{"formula": "ZrHSeBr", "sg": "R3m", "xc": "r²SCAN+rVV10", "field gradient Vzz (Zr) [×10²¹ V/m²]": 2.16, "field gradient's asymmetry (Zr)": 0.00, "quadrupole coupling size (Zr) [MHz]": 9.19, "highest NQR line (Zr) [MHz]": 2.76, "field gradient Vzz (H) [×10²¹ V/m²]": -0.63, "field gradient's asymmetry (H)": 0.00}